Calculated properties

Compound, Space group, System, lab value, Method, Remark, Result
Mg2Ga, R32, "(10-10) surface, 9.2 Å film", -, HSE12, -, work function 3.45 eV
TiCl₂, R3m, "two-dimensional crystal, thickness 1 layer", -, r2SCAN+rVV10, -, ionization energy 4.38 eV
RuCu₃Al₈, Pm3̄m, "Li_Cu, 1 in every 6 substituted", -, PBEsol, -, average DOS within approximately ±0.4 eV of the Fermi level 0.414 states/eV per atom
Ca2SnO4, Pbam, -, band gap 5.05 eV, LDA, -, computed bandgap 2.84 eV
Ag2CdGeS4, I-42m, "(100) surface, 13.9 Å film", -, HSE06, -, electron affinity (EA) 5.10 eV
Ba2Pt3CuGe4, C222, "Al substituting for Pt (4-fold site), 1 in 9", -, optB88-vdW, doubtful: it includes the strain energy of another functional's geometry, energy of substitution 0.56 eV
Ca₂ScPt₇P₃, I4̄m2, "neutral Scᵢ, 26-atom supercell, elemental reference states", -, PBEsol, -, formation enthalpy -0.27 eV
TaNbWMo, F4̄3m, -, -, PET-MAD-S 1.6 (machine-learned potential), -, E_f -0.09 eV/atom
A15 Nb₃Au, -, "Zr_Nb, 1 in every 24 substituted", -, HSE12, -, average DOS within approximately ±0.4 eV of the Fermi level 0.800 states/eV per atom
Mg₄PtCu, I422, "(100) surface, film 6.4 angstroms in thickness", -, HSE06, -, work function 3.20 eV
CoAl₆Ge₂, P6̄2m, -, -, PBEsol, -, minimum optical phonon frequency ω_min at the Γ point (imaginary modes negative) 90.08 cm^-1
Na₂PtS₂, Immm, "(010) surface, film 16.5 angstroms in thickness", -, r2SCAN, -, ⟨d_NN⟩ 2.561 Å; slab thickness between the outermost nuclei 16.18 Å; shortest interatomic distance d_min 2.340 Å
WCoGe, P31m, -, -, v2-sregTM, -, average DOS within approximately ±0.4 eV of the Fermi level 0.817 states/eV per atom; DOS spin polarization near E_F -21.11 %; maximum local spin moment 0.930 μ_B
LaLu₃O₆, Cm, -, -, MACE-MPA-0 (machine-learned potential), -, G_VRH 46.03 GPa; VRH-averaged elastic modulus E 123.3 GPa; mixing energy relative to Lu₂O₃ and La₂O₃ in the P3̄m1 structure 30.02 meV per atom; Hill-averaged Poisson ratio 0.340; longitudinal wave speed c_L in a polycrystal 4.578 km s⁻¹; transverse acoustic velocity v_T in polycrystalline form 2.254 km s⁻¹
Co₆PdNi, P3m1, "(112̄0) surface, film 6.3 angstroms in thickness", -, HSEsol, "doubtful: the cells may be in different spin or electronic states, so their differences needn't come from the stated change", magnetic moment per atom 1.67 μB per atom
MoWRu₄Ni₄, Amm2, -, -, r2SCAN, -, mean separation ⟨d⟩ between tungsten and its 12 closest neighbors 2.670 Å